r2SCAN with HSE06 band edges + a hydrogenic model with r2SCAN's band mass predicts that substitutional chlorine on the nitrogen site (ClN) in tantalum(V) nitride (Ta$_3$N$_5$) (Cmcm) (8f site, 3-fold Ta coordination, ⟨d⟩ = 2.01 Å) has a (+/2+) CTL above the VBM of 2.26 eV, a (+/2+) CTL below the CBM of 0.01 eV, a (0/+) CTL above the VBM of 2.27 eV and a (0/+) CTL below the CBM of 0.00 eV.